At the PBEsol + harmonic transition-state theory on rescaled r²SCAN geometries and vibrations level, fluorine interstitial migration in TiSi2 (space group Cmcm) (∥ [001] (fastest axis), P_F2 = 1 bar, hypothetical dilute solid solution with no compound formed) (remark: not checked against measurements) shows a log10 P (permeability in atoms/m/s, T = 100 °C) of 4.1, a log10 P (permeability in atoms/m/s, T = 400 °C) of 10.3 and a log10 P (permeability in atoms/m/s, T = 800 °C) of 13.2. At the r²SCAN + harmonic transition-state theory level, iodine interstitial migration in Ir (space group Fm-3m) (I displaces a lattice Ir atom and takes its site en route, HI and H2 partial pressures of 1 bar each, dilute-solution approximation, compound formation neglected) (remark: not checked against measurements; the small cell strains the interstitial, raising its energy; the small cell strains the saddle, raising its energy) shows a log10 P (permeability in atoms/m/s, T = 100 °C) of -179.8, a log10 P (permeability in atoms/m/s, T = 400 °C) of -92.1 and a log10 P (permeability in atoms/m/s, T = 800 °C) of -51.4. According to PBEsol + harmonic transition-state theory on rescaled r²SCAN geometries and vibrations, sulfur interstitial migration in AlIr (space group Pm-3m) (in 1 bar H2S + 1 bar H2, dilute limit assumed, compound phases excluded) (remark: not checked against measurements; the real crystal is probably full of vacancies, unlike this ideal one; the small cell strains the interstitial, raising its energy; the small cell strains the saddle, raising its energy) has a log10 P (permeability in atoms/m/s, T = 100 °C) of -77.5, a log10 P (permeability in atoms/m/s, T = 400 °C) of -34.2 and a log10 P (permeability in atoms/m/s, T = 800 °C) of -14.1. According to PBEsol + harmonic transition-state theory on rescaled r²SCAN geometries and vibrations, hydrogen interstitial migration in TaN (space group P-6m2) (tunneling neglected, along the fastest direction [001], p(H2) = 1 bar, assuming a dilute solution and no compound formation) (remark: not checked against measurements) has a log10 P (permeability in atoms/m/s, T = 100 °C) of -12.6, a log10 P (permeability in atoms/m/s, T = 400 °C) of 1.8 and a log10 P (permeability in atoms/m/s, T = 800 °C) of 8.5. According to r²SCAN+rVV10 + harmonic transition-state theory on rescaled r²SCAN geometries and vibrations, chlorine interstitial migration in AlNi (space group Pm-3m) (in 1 bar HCl + 1 bar H2, dilute limit assumed, compound phases excluded) (remark: not checked against measurements; the small cell strains the interstitial, raising its energy; the small cell strains the saddle, raising its energy) has a log10 P (permeability in atoms/m/s, T = 100 °C) of -75.7, a log10 P (permeability in atoms/m/s, T = 400 °C) of -34.2 and a log10 P (permeability in atoms/m/s, T = 800 °C) of -14.9. At the r²SCAN + harmonic transition-state theory level, F migration by the interstitial mechanism in Ru (space group P63/mmc) (in the fastest direction, along [001], under 1 bar of F2, as if the solution stayed dilute and no compound formed) (remark: not checked against measurements; reaching this path from the most stable site may cost more) shows a log10 P (permeability in atoms/m/s, T = 100 °C) of -32.6, a log10 P (permeability in atoms/m/s, T = 400 °C) of -10.2 and a log10 P (permeability in atoms/m/s, T = 800 °C) of 0.3. According to PBEsol + harmonic transition-state theory on rescaled r²SCAN geometries and vibrations, F migration by the interstitial mechanism in ZrN (space group Fm-3m) (under 1 bar of F2, as if the solution stayed dilute and no compound formed) (remark: not checked against measurements) has a log10 P (permeability in atoms/m/s, T = 100 °C) of -11.8, a log10 P (permeability in atoms/m/s, T = 400 °C) of 1.4 and a log10 P (permeability in atoms/m/s, T = 800 °C) of 7.6. At the r²SCAN+rVV10 + harmonic transition-state theory on rescaled r²SCAN geometries and vibrations level, argon interstitial migration in AlRu (space group Pm-3m) (p(Ar) = 1 bar, dilute-solution approximation, compound formation neglected) (remark: not checked against measurements; the small cell strains the interstitial, raising its energy; the small cell strains the saddle, raising its energy; the barrier differs much at the rougher settings that chose the path; rough, as the barrier is comparable to kT) shows a log10 P (permeability in atoms/m/s, T = 100 °C) of -142.4, a log10 P (permeability in atoms/m/s, T = 400 °C) of -72.1 and a log10 P (permeability in atoms/m/s, T = 800 °C) of -39.4.